r2SCAN meta-GGA gives Mn2AlGe2 (C2/m) (treated as non-magnetic) a density of 6.74 g/cm³, a cohesive energy of 3.27 eV/atom and a states at Fermi level of 0.62 per eV per atom. r²SCAN+rVV10 predicts that α-tellurium(IV) oxide has a density of 6.06 g/cm³, an energy above competing phases of -64 meV/atom and a cohesive energy of 3.85 eV/atom. As measured, it has a density of 5.99 g/cm³ (tetragonal, 298 K, X-ray density) and a cohesive energy of 3.57 eV per atom (heats of formation). r²SCAN+rVV10 predicts that aluminium sulphide (P63mc) (treated as non-magnetic) has a density of 2.55 g/cm³ and a cohesive energy of 4.58 eV/atom. Experimentally, Al2S3 (P61) has a cohesive energy of 4.59 eV per atom (heats of formation). Experimentally, Al2S3 (wurtzite, P63mc) has a density of 2.55 g/cm³. r²SCAN+rVV10 predicts that dicesium disulfide (Immm) has a density of 3.30 g/cm³, an energy above competing phases of 12 meV/atom and a cohesive energy of 3.08 eV/atom. In the lab, it shows a density of 3.83 g/cm³. r2SCAN meta-GGA predicts that MgBe3O4 (Cc) has a density of 3.06 g/cm³, an energy above competing phases of 82 meV/atom and a cohesive energy of 5.95 eV/atom. r2SCAN meta-GGA predicts that ZrGe3 (Pmma) has a density of 6.64 g/cm³, an energy above competing phases of 32 meV/atom, a cohesive energy of 4.77 eV/atom and a states at Fermi level of 0.20 per eV per atom. r²SCAN+U predicts that Hf2TiO5 (P-1) has a density of 7.98 g/cm³ and an energy above competing phases of 101 meV/atom. r2SCAN meta-GGA gives NbOF (Pmmm) a density of 3.91 g/cm³, an energy above competing phases of 128 meV/atom, a cohesive energy of 6.10 eV/atom and a states at Fermi level of 0.29 per eV per atom. OFR2 gives CoPd (P-6m2) a density of 10.68 g/cm³ and a states at Fermi level of 0.94 per eV per atom. r²SCAN+U+rVV10 gives iron(III) arsenate (C2221) a density of 3.64 g/cm³ and an energy above competing phases of 94 meV/atom. Experiment gives FeAsO4 (monoclinic, P21/c) a density of 4.32 g/cm³ (single crystal, specific gravity). r2SCAN meta-GGA gives MnCo2Sn3 (Cmmm) a density of 8.19 g/cm³, an energy above competing phases of 83 meV/atom, a cohesive energy of 3.75 eV/atom and a states at Fermi level of 0.32 per eV per atom. r2SCAN meta-GGA gives SrGa2Sn3 (P6522) a density of 5.54 g/cm³, an energy above competing phases of 14 meV/atom and a cohesive energy of 3.21 eV/atom. r2SCAN meta-GGA gives elemental tantalum (Im-3m) a density of 16.65 g/cm³, a cohesive energy of 7.96 eV/atom and a states at Fermi level of 1.226 per eV per atom. Measurements on it find a density of 16.66 g/cm³ (polycrystal, machined from rod, 99.78% Ta) and a cohesive energy of 8.1 eV per atom (bcc). r2SCAN meta-GGA gives Zr2TiN4 (Fd-3m) a density of 5.32 g/cm³, an energy above competing phases of 147 meV/atom and a cohesive energy of 6.66 eV/atom. r2SCAN meta-GGA gives Ba2SnGeO6 (Pnma) a density of 5.80 g/cm³, an energy above competing phases of 43 meV/atom and a cohesive energy of 5.27 eV/atom. r2SCAN meta-GGA predicts that SrAg5Bi3 (P4/nmm) has a density of 9.28 g/cm³, an energy above competing phases of 98 meV/atom, a cohesive energy of 2.70 eV/atom and a states at Fermi level of 0.20 per eV per atom.